Simulation summary

2H-WSe2 [P63/mmc], -3% biaxial strain in the (0001) plane, other dimensions held by PBE+D3(BJ) → ⟨d_NN⟩ 2.518 angstrom, smallest first-neighbour distance of selenium 2.518 angstrom, longest center-to-vertex distance in the Se coordination polyhedron 2.518 angstrom